At the PBEsol ΔSCF on r2SCAN+rVV10 geometries level, a C atom (bonded to H, N and C; one of 2 alike) of intact adsorbed pyridine on fluorinated ZnO(10-10) (wurtzite) with F at 11.9 per nm² (coverage 0.75 per nm²) (remark: its lab check passed, but had no case like this; the surface is metastable, as it has a lower form; a bond of the surface opens) shows an EB(C 1s) (adsorbate-free surface E_vac = 0, calibrated to one experimental line) of 292.37 eV.
According to HSE06 ΔSCF on r2SCAN+rVV10 geometries, a C atom (in C8H19MoN2S; bonded to N and 3 C; one of 2 alike) of the adsorbed product of the step O-Mo(NtBu)2(NMe2)* + H2S → O-Mo(NtBu)2(SH)* + HNMe2 (earlier: Mo(NtBu)2(NMe2)2 binds at O-H and loses NMe2 as HNMe2) on α-cristobalite SiO2 (101) with silanol number αOH = 4.9 nm⁻² (single silanols) (coverage 0.61 per nm²) (remark: its lab check passed, but had no case like this; the product may have lower forms) has an EB(C 1s) (adsorbate-free surface E_vac = 0, calibrated to one experimental line) of 291.42 eV.
At the r2SCAN ΔSCF on r2SCAN+rVV10 geometries level, a C atom (in C5H16NSi, which has no bond to the surface; bonded to 3 H and Si; C-Si 1.85 Å; one of 2 alike) of reacted SiMe3(NMe2) (turned into C5H16NSi (with H from the slab, with no bond to the surface)) on (3OH + H2O)/GaN(0001) with one adsorbate on each top-layer Ga (coverage 0.95 per nm²) (remark: its lab check passed, but had no case like this; the slab has an unscreened polarization field; the surface is metastable, as it has a lower form; the slab's own field lowers the top's lines by roughly 0.2 eV against the substrate's; other products may be lower) shows an EB(C 1s) (adsorbate-free surface E_vac = 0, calibrated to one experimental line) of 290.00 eV.
At the RPBE ΔSCF on r2SCAN+rVV10 geometries level, a C atom (in CO; bonded to O, and to 3 Pt of the surface; one of 2 alike) of the adsorbed product of the step W(CO)5* → W(CO)4* + CO* (earlier: W(CO)6 dissociates at its bond to CO) on bare Pt(111) (coverage 0.94 per nm²) (remark: its lab check passed, but had no case like this; the program warned about the relaxation's electronic state; the product may have lower forms) shows a C 1s binding energy (referenced to the Fermi level, calibrated to one measured line) of 285.67 eV.
At the PBEsol ΔSCF on r2SCAN+rVV10 geometries level, a C atom (bonded to 3 H and N; one of 5 alike) of intact adsorbed ZrCp(NMe2)3 on clean m-HfO2(-111) (coverage 0.76 per nm²) (remark: its lab check passed, but had no case like this) shows an EB(C 1s) (adsorbate-free surface E_vac = 0, calibrated to one experimental line) of 290.37 eV.
At the HSE06 ΔSCF on r2SCAN+rVV10 geometries level, a C atom (in a molecule with no bond to the surface; bonded to 3 H and Si; one of 3 alike) of intact adsorbed SiMe3(NMe2) on amorphous Si3N4 slab terminated by NH2 (4.3 nm⁻²) and NH (4.3 nm⁻²) (coverage 0.86 per nm²) (remark: its lab check passed, but had no case like this; one small patch, and a learned potential made the glass; the surface is metastable, as it has a lower form) shows an EB(C 1s) (adsorbate-free surface E_vac = 0, calibrated to one experimental line) of 288.95 eV.
According to r2SCAN ΔSCF on r2SCAN+rVV10 geometries, a C atom (in a molecule with no bond to the surface; bonded to 3 H and N; one of 4 alike) of intact adsorbed Hf(NEtMe)4 on hydroxylated α-Al2O3(0001), with 15.3 bridging OH per nm² (coverage 0.73 per nm²) (remark: its lab check passed, but had no case like this) has an EB(C 1s) (adsorbate-free surface E_vac = 0, calibrated to one experimental line) of 289.99 eV.
According to r2SCAN ΔSCF on r2SCAN+rVV10 geometries, a C atom (bonded to 3 H and C; one of 3 alike) of intact adsorbed tBuOH on adsorbate-free CoSi2(111) cut to expose an intact Si-Co-Si sandwich layer (coverage 0.91 per nm²) (remark: its lab check passed, but had no case like this; the hole is probably overscreened in this small cell) has a C 1s binding energy (referenced to the Fermi level, calibrated to one measured line) of 285.11 eV.
At the PBEsol ΔSCF on r2SCAN+rVV10 geometries level, a C atom (in CHO2; bonded to H and 2 O) of reacted HCOOH (split into CHO2 (on In) and H (on O)) on bixbyite-phase In2O3 (111) surface after fluorination (3.4 × 10¹⁴ bridging F atoms/cm²) (coverage 0.56 per nm²) (remark: its lab check passed, but had no case like this; other products may be lower; less sure, as electrons probably drifted into a level that the hole pulls down) shows an EB(C 1s) (adsorbate-free surface E_vac = 0, calibrated to one experimental line) of 294.08 eV.
At the PBEsol ΔSCF on r2SCAN+rVV10 geometries level, a C atom (bonded to 3 H and C; one of 3 alike) of intact adsorbed AsH2(tBu) on adsorbate-free Cu (111) facet (coverage 1.14 per nm²) (remark: its lab check passed, but had no case like this; the hole is probably overscreened in this small cell) shows a C 1s binding energy (referenced to the Fermi level, calibrated to one measured line) of 284.81 eV.
At the RPBE ΔSCF on r2SCAN+rVV10 geometries level, a C atom (bonded to H, 2 C and Zr; one of 5 alike) of intact adsorbed ZrCp(NMe2)3 on bare C54-TiSi2(001) (coverage 0.64 per nm²) (remark: its lab check passed, but had no case like this; the thin slab distorts; the surface is metastable, as it has a lower form; at best metastable, as a reacted form is lower; a charge-transfer final state, so the main line may lie higher) shows a C 1s binding energy (referenced to the Fermi level, calibrated to one measured line) of 285.18 eV.
According to PBEsol ΔSCF on r2SCAN+rVV10 geometries, a C atom (bonded to 3 H and Si; one of 2 alike) of intact adsorbed SiMe2(NMe2)2 on hydroxylated anatase TiO2(001) surface (4.7 terminal OH/nm²) (coverage 0.78 per nm²) (remark: its lab check passed, but had no case like this; the real surface's full reconstruction is left out; at best metastable, as a reacted form is lower) has an EB(C 1s) (adsorbate-free surface E_vac = 0, calibrated to one experimental line) of 289.21 eV.
According to PBEsol ΔSCF on r2SCAN+rVV10 geometries, a C atom (bonded to 3 H and C) of intact adsorbed EtSH on bare 4H-SiC(11-20) (coverage 0.93 per nm²) (remark: its lab check passed, but had no case like this; at best metastable, as a reacted form is lower) has an EB(C 1s) (adsorbate-free surface E_vac = 0, calibrated to one experimental line) of 290.61 eV and an EB(C 1s) − EB(substrate C 1s) of 2.51 eV.
According to HSE06 ΔSCF on r2SCAN+rVV10 geometries, a C atom (in C2H6N; bonded to 3 H and N; one of 2 alike) of the adsorbed product of the step Ti(NMe2)4 → Ti(NMe2)3* + NMe2* on clean GaAs(110) (coverage 0.74 per nm²) (remark: its lab check passed, but had no case like this; the product may have lower forms) has an EB(C 1s) (adsorbate-free surface E_vac = 0, calibrated to one experimental line) of 290.00 eV.
At the PBEsol ΔSCF on r2SCAN+rVV10 geometries level, a C atom (bonded to H, N and C; one of 2 alike) of intact adsorbed pyridine on clean In0.5Ga0.5As(110) (coverage 0.69 per nm²) (remark: its lab check passed, but had no case like this; the alloy is an ordered stand-in; less sure, as electrons probably drifted into a level that the hole pulls down) shows an EB(C 1s) (adsorbate-free surface E_vac = 0, calibrated to one experimental line) of 290.84 eV.
According to r2SCAN ΔSCF on r2SCAN+rVV10 geometries, a C atom (bonded to 2 H, N and C; one of 4 alike) of intact adsorbed SiH2(NEt2)2 on clean MgO(100) (coverage 0.57 per nm²) (remark: its lab check passed, but had no case like this) has an EB(C 1s) (adsorbate-free surface E_vac = 0, calibrated to one experimental line) of 289.94 eV.